First-principles data

Task: estimate the ωB97M-V/SMD//B3LYP-D4 result for intermediate IM2 in the attack of HF on Sn(OH)3-OSn(OH)3 (a molecular model of SnO2) leading to Sn–O cleavage in water (6 further explicit waters, etchant at 1 mol/L, a path on which the metal first binds the new group; at this point: with the bond whole and a new group other than water on the metal).
Answer: Sn-O Wiberg bond order (bond to the leaving group) 0.18, intrinsic atomic orbital charge on the central Sn 1.99 e, intrinsic atomic orbital charge on the leaving O -0.71 e and Sn-F Wiberg bond order (new bond) 0.47

Task: estimate the ωB97M-V/SMD//B3LYP-D4 result for the third transition state in the aqueous cleavage of the Sn-O bond of SnF3-OSi(OH)3 (a cluster model of a silicate of Sn) by HF with H3O⁺ (3 further explicit waters, etchant at 1 mol/L, its parts already together, a path on which the metal first binds the new group; at this point: Sn-O breaks).
Answer: Sn-O Wiberg bond order (bond to the leaving group) 0.10, intrinsic atomic orbital charge on the central Sn 2.13 e and intrinsic atomic orbital charge on the leaving O -0.88 e

Task: estimate the ωB97M-V/SMD//B3LYP-D4 result for the third reaction intermediate for HF2⁻-induced rupture of the Sn-O bond in a Sn(OH)3-OSn(OH)3 cluster representing SnO2, in aqueous solution (no further explicit waters, etchant at 1 mol/L, a path on which the metal first binds the new group; at this point: with the bond whole and a new group other than water on the metal).
Answer: Sn-O Wiberg bond order (bond to the leaving group) 0.43, intrinsic atomic orbital charge on the central Sn 2.06 e and intrinsic atomic orbital charge on the leaving O -0.86 e

Task: estimate the ωB97M-V/SMD//B3LYP-D4 result for the third transition state in the aqueous cleavage of the Sn-O bond of Sn(CH3)(OH)2-OSn(OH)2CH3 (a cluster model of a tin-oxo resist) by H2O2 (keeping its O-O bond) (3 further explicit waters, etchant at 1 mol/L, a path on which the metal first binds the new group; at this point: Sn-O breaks).
Answer: Sn-O Wiberg bond order (bond to the leaving group) 0.06